Simulation summary

harmonic transition-state theory on optB88-vdW//rev-vdW-DF2 predicts that the reaction Ni(CH3CH(CH2)CH3)(tmeda)Cl* → Ni(CH3C(CH2)CH3)(tmeda)Cl* + H* on Al-terminated Ni2Al3(10-11) (tmeda: tetramethylethylenediamine) (remark: the same calculation in rev-vdW-DF2 missed its lab check on barriers; further bonds break past the saddle) has a log10(k1/s⁻¹), forward step, T = 200 °C of 5.9, a log10(k1/s⁻¹), forward step, T = 300 °C of 7.2 and a log10(k1/s⁻¹), forward step, T = 400 °C of 8.1.

harmonic transition-state theory on rev-vdW-DF2 gives the reaction CH3C(CH)OH* → CH3C(CH)O* + H* on Ir(100) (remark: this method missed its lab check on barriers) a log10(k1/s⁻¹), forward step, T = 200 °C of 10.3, a log10(k1/s⁻¹), forward step, T = 300 °C of 10.8, a log10(k1/s⁻¹), forward step, T = 400 °C of 11.2 and a log10 of the site-normalized backward rate constant in s⁻¹ at unit coverages, 300 °C of 3.5.